Within optB88-vdW, Cu2Sb (P4/nmm) is found to have a formation energy of 0.04 eV/atom. Measurements on it find a formation enthalpy of -11.7 kJ/mol (298 K).
Tl2PBi (I-42d, tetragonal) was studied in r2SCAN+D3(BJ), where its formation energy equals 0.21 eV/atom.
Within PET-OMAD-S (machine-learned potential), Zr3Al (P63/mmc) is found to have a formation energy of -0.29 eV/atom.
Within MACE-MPA-0 (machine-learned potential), SrCaAgSb (F-43m, cubic) is found to have a formation energy of -0.68 eV/atom.